Calculated properties

When an In atom (neighbours O at 2.06, 2.07, 2.13, 2.16 and 2.24 Å; nearest metal Zn at 2.87 Å; 7.41 Å from the defect) at an O vacancy holding one H (charge 0; as H on metal; the missing O was bonded to 2 In and 2 Zn; nearest metals Zn at 1.7 Å, Zn at 1.7 Å, In at 2.7 Å, Ga at 3.0 Å and In at 3.2 Å) in a-InGaZnO4 obtained at a quenching rate of 270 K ps⁻¹ is calculated with LAK on r2SCAN geometries (remark: a learned potential made the glass; the structure isn't a minimum in HSE06; it may ionize in a larger cell; this form is never the stable one in HSE06), the s-like net spin within the atom's PAW radius is 0.003 electrons, the l = 1 projected spin population in the atom's PAW augmentation sphere is 0.003 electrons and the local d spin magnetization in the PAW sphere is 0.001 electrons.
When an In atom (neighbours O at 2.11, 2.15, 2.15, 2.19 and 2.25 Å; H at 2.17 Å; nearest metal Ga at 2.99 Å; 2.17 Å from the defect) at interstitial H (charge 0; as H on metal; nearest metals Zn at 1.9 Å, In at 2.2 Å, Ga at 2.2 Å, Ga at 3.1 Å and Ga at 3.3 Å) in amorphous oxide with a metal composition of In:Ga:Zn = 1:3:2 is calculated with LAK on r2SCAN geometries (remark: a learned potential made the glass; the structure isn't a minimum in HSE06; this form is never the stable one in HSE06), the s-like net spin within the atom's PAW radius is -0.008 electrons, the l = 1 projected spin population in the atom's PAW augmentation sphere is -0.007 electrons and the local d spin magnetization in the PAW sphere is 0.003 electrons.
We ran LAK on r2SCAN geometries on a Ga atom (neighbours O at 1.78, 1.89, 1.89 and 1.90 Å; nearest metal Zn at 2.79 Å; 4.5 Å from the defect) at an O vacancy holding one H (charge 0; as H on metal; the missing O was bonded to 5 Zn; nearest metals Zn at 2.0 Å, Zn at 2.2 Å, Zn at 2.2 Å, Zn at 2.4 Å and Zn at 2.4 Å) in amorphous Ga-Zn oxide (Ga:Zn = 1:5) (remark: a learned potential made the glass; it may ionize in a larger cell; this form is never the stable one in HSE06) and found that its s-like net spin within the atom's PAW radius is 0.007 electrons, its l = 1 projected spin population in the atom's PAW augmentation sphere is 0.007 electrons and its local d spin magnetization in the PAW sphere is 0.000 electrons.
We ran r²SCAN on a Ga atom (neighbours O at 1.86, 1.87 and 1.88 Å; nearest metal Zn at 2.79 Å; 1.86 Å from the defect) with the most spin in its sphere at an O vacancy (charge +1; the missing O was bonded to 1 In, 1 Ga and 1 Zn; nearest metals Zn at 1.7 Å, Ga at 1.9 Å, In at 2.7 Å, Zn at 3.3 Å and Zn at 3.3 Å) in amorphous oxide with a metal composition of In:Ga:Zn = 5:1:6 (remark: a learned potential made the glass; it may ionize in a larger cell; this form is never the stable one in HSE06) and found that its s-like net spin within the atom's PAW radius is 0.076 electrons, its l = 1 projected spin population in the atom's PAW augmentation sphere is 0.085 electrons and its local d spin magnetization in the PAW sphere is 0.008 electrons.
We ran HSE06 on r2SCAN geometries on an In atom (neighbours O at 2.03, 2.04, 2.09 and 2.15 Å; nearest metal In at 3.22 Å; 2.35 Å from the defect) at an O vacancy (charge +1; the missing O was bonded to 2 In and 2 Zn; nearest metals Zn at 1.7 Å, In at 2.1 Å, Zn at 2.3 Å, In at 2.4 Å and In at 3.8 Å) in amorphous oxide with a metal composition of In:Ga:Zn = 3:1:1 (remark: a learned potential made the glass; it may ionize in a larger cell; this form is never the stable one in HSE06) and found that its s-like net spin within the atom's PAW radius is 0.003 electrons, its l = 1 projected spin population in the atom's PAW augmentation sphere is 0.000 electrons and its local d spin magnetization in the PAW sphere is 0.000 electrons.
We ran r²SCAN on an O atom (neighbours Zn at 2.08 Å (which has 5 O), Zn at 2.09 Å (4 O), In at 2.12 Å (5 O), In at 2.12 Å (6 O); 2.42 Å from the defect) at interstitial H (charge 0; as H on metal; nearest metals Zn at 1.8 Å, Zn at 1.8 Å, Zn at 1.9 Å, Zn at 2.8 Å and In at 3.2 Å) in amorphous InZnO_x (In/Zn = 1/2) (remark: a learned potential made the glass; this form is never the stable one in HSE06) and found that its s-like net spin within the atom's PAW radius is 0.004 electrons and its l = 1 projected spin population in the atom's PAW augmentation sphere is 0.073 electrons.
We ran HSE06 on r2SCAN geometries on an O atom (neighbours Ga at 1.84 Å (which has 4 O), Ga at 1.87 Å (5 O), Ga at 1.96 Å (3 O); 2.93 Å from the defect) at an O vacancy holding one H (charge 0; as H on metal; the missing O was bonded to 3 Ga; nearest metals Ga at 1.8 Å, Ga at 2.0 Å, Ga at 2.1 Å, Ga at 3.2 Å and Ga at 3.4 Å) in amorphous GaZnO_x (Ga/Zn = 5/1) (remark: a learned potential made the glass; it may ionize in a larger cell; this form is never the stable one in HSE06) and found that its s-like net spin within the atom's PAW radius is 0.015 electrons and its l = 1 projected spin population in the atom's PAW augmentation sphere is 0.034 electrons.
When an O atom (neighbours Ga at 1.90 Å (which has 3 O), Zn at 2.02 Å (4 O), In at 2.21 Å (6 O), In at 2.22 Å (6 O); 2.51 Å from the defect) at an O vacancy (charge +1; the missing O was bonded to 1 In and 2 Ga; nearest metals Ga at 1.8 Å, In at 2.0 Å, Ga at 2.2 Å, Zn at 3.4 Å and In at 3.6 Å) in amorphous oxide with a metal composition of In:Ga:Zn = 2:1:1 is calculated with LAK on r2SCAN geometries (remark: a learned potential made the glass; this form is never the stable one in HSE06), the s-like net spin within the atom's PAW radius is 0.005 electrons and the l = 1 projected spin population in the atom's PAW augmentation sphere is 0.043 electrons.